Within PBEsol on r2SCAN geometries, Ta impurity in AlOs in Pm-3m (rich limits set by the pure elements or spontaneous vacancies, ignoring other compounds) (remark: the same calculation in r2SCAN missed its lab check; this route is in doubt) is found to have an equilibrium activation energy for diffusion by the Os vacancy mechanism, relative to its most stable site (Os-rich limit) of 5.86 eV and an equilibrium activation energy for diffusion by the Os vacancy mechanism, relative to its most stable site (Al-rich limit) of 3.75 eV.